Computed values

Compound, System, Theory, Remark, Number of free carriers per dopant in the host's bands
β-Ga2O3 (C2/m) with 8.33% La occupancy of the Ga sublattice (N_La = 3.2×10²¹ cm⁻³), "periodic array of neutral dopants, site beside 6 O, at the undoped r2SCAN lattice, no spin-orbit coupling", r²SCAN, not checked against measurements, 0.00
As-site-doped GaAs (F-43m) with 6.9×10²⁰ Bi atoms per cm³ (3.12% of that sublattice), "periodic array of neutral dopants, at the undoped r2SCAN lattice, no spin-orbit coupling", r²SCAN, not checked against measurements, 0.00